[r2SCAN+rVV10] SnGe6Si in P3m1, Al substituting for Sn, 1 in 4 (remark: doubtful: it includes the strain energy of another functional's geometry): ΔE_sub = -0.28 eV